Simulation summary

[DFT-r2SCAN] Al2Au10Ca (Fmmm): real part of the dielectric constant at a wavelength of 633 nm = -16, imaginary part of the dielectric function at 633 nm = 16
[DFT-r2SCAN] InZn3Zr4 (P4/mmm): real part of the dielectric constant at a wavelength of 633 nm = 4.9, imaginary part of the dielectric function at 633 nm = 24